With LDA, we obtain for NiCoSi₄(101) [P4/mmm] (12.3 Å slab) (remark: doubtful: it includes the strain energy of another functional's geometry) an E_surf of 1.65 J m⁻². Calculations on wurtzite GaAs(101̄0) [P6₃mc] (6.9 Å slab) with revPBE+D3(BJ) (remark: doubtful: it includes the strain energy of another functional's geometry) yield an E_surf of 0.83 J m⁻². Experiment gives GaAs (F-43m) a surface energy of 0.76 J/m² (single crystal, (110) face, double cantilever beam). Calculations on AlGa₂As₃(100) [I4̄m2] (6.1 Å slab) with LDA yield an E_surf of 0.90 J m⁻². Calculations on the (100) surface of Ni2InSb [Pmn21] (7.7 Å film) with LDA (remark: doubtful: it includes the strain energy of another functional's geometry) yield an E_surf of 1.36 J m⁻². With optB88-vdW, we obtain for the (110) surface of PtAgCuZn [Pmm2] (11.2 Å film) (remark: doubtful: it includes the strain energy of another functional's geometry) an E_surf of 1.16 J m⁻². With CHGNet 0.3.0 (machine-learned potential), we obtain for Rb₂SiBrI₅(100) [I4mm] (7.9 Å slab) an E_surf of 0.02 J m⁻². With PBE, we obtain for ordered Ge₀.₅Si₀.₅O₂(001) [P2₁/c] (9.4 Å slab) (remark: doubtful: it includes the strain energy of another functional's geometry) an E_surf of 1.42 J m⁻². With PBE, we obtain for Cd₂AsBr(112̄0) [P3m1] (6.7 Å slab) an E_surf of 0.15 J m⁻². Calculations on Ga₂Ag₂ZrSr(100) [Imm2] (8.6 Å slab) with MACE-MPA-0 (machine-learned potential) yield an E_surf of 1.04 J m⁻². Calculations on PdTiSi₂(010) [Pmc2₁] (9.5 Å slab) with AM05 (remark: doubtful: it includes the strain energy of another functional's geometry) yield an E_surf of 1.61 J m⁻². Calculations on the (100) surface of ThNi [Pnma] (20.8 Å film) with r2SCAN yield an E_surf of 1.52 J m⁻². Calculations on PbK₂PCl(100) [Cmmm] (13.1 Å slab) with PBEsol (remark: doubtful: it includes the strain energy of another functional's geometry) yield an E_surf of 0.09 J m⁻². With WC, we obtain for MoHfSi(001) [Pnma] (8.1 Å slab) (remark: doubtful: it includes the strain energy of another functional's geometry) an E_surf of 2.64 J m⁻². With LDA, we obtain for ordered Zr₀.₅Ti₀.₅Si₂(010) [Amm2] (3.6 Å slab) (remark: doubtful: it includes the strain energy of another functional's geometry) an E_surf of 2.36 J m⁻². With PBE+D3(BJ), we obtain for the (11-20) surface of In4AlP2As3 [R3m] (4.2 Å film) (remark: doubtful: it includes the strain energy of another functional's geometry) an E_surf of 0.62 J m⁻². Calculations on ordered Sn₀.₅Si₀.₅O₂(100) [P4̄2₁m] (6.7 Å slab) with PET-OMAD-S (machine-learned potential) yield an E_surf of 1.07 J m⁻². Calculations on Cr(001) [Im3̄m] (9.9 Å slab) with rev-vdW-DF2 (remark: doubtful) yield an E_surf of 3.98 J m⁻². Measurements on Cr (bcc, Im-3m) find a mean surface energy of 2.2 J/m². With PBEsol, we obtain for MoGe(101̄0) [P6/mmm] (6.2 Å slab) (remark: doubtful: it includes the strain energy of another functional's geometry) an E_surf of 2.02 J m⁻². With PET-OMat-S (machine-learned potential), we obtain for the (100) surface of TiVGe2Si2 [C2] (8.3 Å film) an E_surf of 1.51 J m⁻². Calculations on rock-salt ScN(001) [Fm3̄m] (9.0 Å slab) with WC yield an E_surf of 1.35 J m⁻². Calculations on Co₂Fe₃(001) [I4/mmm] (21.1 Å slab) with PET-OMat-S (machine-learned potential) yield an E_surf of 2.69 J m⁻². With PBEsol, we obtain for TiSi₃C₄(112̄0) [P3m1] (7.8 Å slab) an E_surf of 2.46 J m⁻². Calculations on rock-salt TiC(001) (6.4 Å slab) with r2SCAN yield an E_surf of 1.83 J m⁻². As measured, TiC (Fm-3m) has a mean surface energy of 1.19 J/m² (polycrystal). With WC, we obtain for the (010) surface of TiSiO4 [Pmc21] (15.3 Å film) (remark: doubtful: it includes the strain energy of another functional's geometry) an E_surf of 1.33 J m⁻².